Computed values

F-covered amorphous SiO$_{2}$ (4.1 F atoms/nm²), etch step (*O)SiF3 + F(g) → *O• + SiF4(g) (F• breaking the last Si-O back bond, from the Si side; once the site has reacted with 1 HF), at a site where one Si atom starts bonded to F at 1.56, F at 1.56, F at 1.57, O at 1.60 Å, 1.45 nm² cell; r²SCAN+rVV10 (remark: one patch of a glass that a learned potential made; one site of one small amorphous model; the surface is metastable, as it has a lower form); Si-F separation at the saddle point (bond formed in the reaction): 2.35 Å; silicon-oxygen distance in the transition-state geometry, for the bond that breaks: 1.63 Å; lower bound for the TS imaginary mode (magnitude): 56 cm-1